First-principles data

Task: estimate the r²SCAN+D3(BJ) result for neutral antisite Se on the S sublattice (Se(S)) in In2Ga2SSe3 (P3m1) (vs. pure elements, 32 atoms/cell) (remark: doubtful: it includes the strain energy of another functional's geometry).
Answer: formation energy 0.12 eV

Task: estimate the DFT-PBEsol result for neutral antisite Ta on the Nb sublattice (Ta(Nb)) in TaNb2VO10 (P-4) (vs. pure elements, 28 atoms/cell) (remark: doubtful).
Answer: formation energy -0.56 eV

Task: estimate the PET-OMat-S (machine-learned potential) result for a neutral Zr vacancy in ZrTiH2 (Pmmm) (32-atom cell, from the pure elements).
Answer: formation energy 2.25 eV

Q: What does DFT (LDA) give for a neutral In vacancy (V(In)) in indium monotelluride (P63/mmc) (32-atom supercell, Te-rich conditions) (remark: doubtful: it includes the strain energy of another functional's geometry)?
A: The formation energy is 1.48 eV.

Task: estimate the DFT-PBE result for a neutral Pd vacancy (V(Pd)) in K2PdC2 (P-3m1) (vs. pure elements, 30 atoms/cell) (remark: doubtful: it includes the strain energy of another functional's geometry).
Answer: formation energy 1.57 eV

Task: estimate the DFT-PBEsol result for the neutral H interstitial (H(i)) in RhNiAs (P4/nmm) (vs. pure elements, 24 atoms/cell).
Answer: formation energy 1.03 eV

Task: estimate the DFT (r2SCAN) result for a neutral Ga vacancy (V(Ga)) (next to 4 N) in Ga2NP (P3m1) (vs. pure elements, 32 atoms/cell).
Answer: formation energy 4.65 eV

Q: What does DFT (r2SCAN) give for a neutral Nb vacancy (V(Nb)) in Ta3Nb2C5 (C2/m) (vs. pure elements, 30 atoms/cell) (remark: doubtful: it includes the strain energy of another functional's geometry)?
A: The formation energy is 3.31 eV.

Task: estimate the DFT-PBEsol result for a neutral Ti vacancy (V(Ti)) (14-fold site) in omega-titanium (vs. pure elements, 36 atoms/cell).
Answer: formation energy 3.29 eV

Task: estimate the PET-OMat-S (machine-learned potential) result for a neutral Ge vacancy (V(Ge)) (next to 1 Pb and 3 Si) in PbSiGe2 (P3m1) (vs. pure elements, 32 atoms/cell).
Answer: formation energy 0.56 eV

Q: What does PBE+D3(BJ) give for the neutral Ge self-interstitial (Ge(i)) in germanium nitride (I-43d) (28-atom supercell, N-rich conditions)?
A: The formation energy is 7.21 eV.

Q: What does BLYP give for neutral antisite Mo on the W sublattice (Mo(W)) in NbWMoSi6 (I4mm) (vs. pure elements, 36 atoms/cell) (remark: doubtful: it includes the strain energy of another functional's geometry)?
A: The formation energy is -0.41 eV.

Task: estimate the DFT-PBEsol result for a neutral N vacancy (V(N)) (site 2 of 6) in GaAlN2 (Cm) (vs. pure elements, 24 atoms/cell).
Answer: formation energy 3.73 eV

Q: What does DFT-PBEsol give for the neutral Zr self-interstitial (Zr(i)) in zirconium dioxide (P42/nmc) (24-atom supercell, Zr-rich conditions)?
A: The formation energy is 2.64 eV.

Task: estimate the DFT (LDA) result for the neutral Sn self-interstitial (Sn(i)) in Si4Sn3Ge (P-43m) (vs. pure elements, 32 atoms/cell) (remark: doubtful: it includes the strain energy of another functional's geometry).
Answer: formation energy 2.92 eV

Q: What does PW91 give for a neutral Al vacancy (V(Al)) in Ga3AlO6 (R3) (vs. pure elements, 40 atoms/cell) (remark: doubtful: it includes the strain energy of another functional's geometry)?
A: The formation energy is 12.43 eV.

Task: estimate the DFT-PBE result for a neutral Al vacancy (V(Al)) in In3AlO6 (R3) (vs. pure elements, 40 atoms/cell).
Answer: formation energy 12.08 eV

Task: estimate the rVV10 result for a neutral H interstitial in Co3In2S2 (R-3m) (28-atom cell, from the pure elements) (remark: doubtful: it includes the strain energy of another functional's geometry).
Answer: formation energy 0.39 eV

Task: estimate the r²SCAN+rVV10 result for a neutral P vacancy (V(P)) (site 2 of 7) in GaIn6P7 (R3m) (vs. pure elements, 42 atoms/cell) (remark: doubtful: it includes the strain energy of another functional's geometry).
Answer: formation energy 2.73 eV

Q: What does SevenNet-l3i5+D3(BJ) (machine-learned potential) give for a neutral Al vacancy (V(Al)) in SrAlGeH (P3m1) (vs. pure elements, 36 atoms/cell)?
A: The formation energy is 1.04 eV.

Task: estimate the DFT-PBEsol result for a neutral Se vacancy (V(Se)) in a sheet of molybdenum diselenide (36-atom supercell, Se-rich conditions).
Answer: formation energy 2.76 eV

Q: What does MACE-MPA-0 (machine-learned potential) give for a neutral Sb-on-I antisite in Ba2SbI (P3m1) (36-atom cell, from the pure elements)?
A: The formation energy is 2.60 eV.

Q: What does DFT-PBE give for a neutral Zr vacancy (next to 6 N) in HfZr4CN4 (C2/m) (30-atom cell, from the pure elements) (remark: doubtful: it includes the strain energy of another functional's geometry)?
A: The formation energy is 2.80 eV.

Q: What does DFT (LDA) give for a neutral O vacancy (V(O)) (next to 2 Ge) in GeSiN2O (Cm) (vs. pure elements, 30 atoms/cell) (remark: doubtful: it includes the strain energy of another functional's geometry)?
A: The formation energy is 3.80 eV.

Task: estimate the DFT (LDA) result for a neutral Ge-on-Si antisite (4-fold site) in Ge3Si3N8 (R-3m) (28-atom cell, from the pure elements).
Answer: formation energy 1.92 eV

Task: estimate the DFT-PBE result for a neutral F vacancy (V(F)) in lithium fluoride (32-atom supercell, Li-rich conditions).
Answer: formation energy 1.04 eV

Q: What does DFT (r2SCAN) give for a neutral Pt vacancy (V(Pt)) in YPtGa3 (I-4m2) (vs. pure elements, 25 atoms/cell)?
A: The formation energy is 1.96 eV.

Q: What does DFT-PBE give for a neutral O vacancy (V(O)) in cubic STO (vs. pure elements, 40 atoms/cell) (remark: doubtful: it includes the strain energy of another functional's geometry)?
A: The formation energy is 5.29 eV.

Task: estimate the MACE-MPA-0 (machine-learned potential) result for a neutral Fe vacancy (V(Fe)) in FeMn (Pm-3m) (32-atom supercell, Fe-rich conditions).
Answer: formation energy 1.51 eV

Q: What does DFT-PBEsol give for the neutral O self-interstitial (O(i)) in Ca3SiO (Imma) (vs. pure elements, 30 atoms/cell)?
A: The formation energy is -4.01 eV.

Q: What does PBEsol+D3(BJ) give for a neutral Na vacancy in Na3OCl (Pm-3m) (35-atom cell, from the pure elements) (remark: doubtful: it includes the strain energy of another functional's geometry)?
A: The formation energy is 3.01 eV.

Q: What does DFT-PBEsol give for a neutral Si vacancy (site 3 of 3) in SiSn (Imm2) (30-atom cell, Si-rich)?
A: The formation energy is 0.87 eV.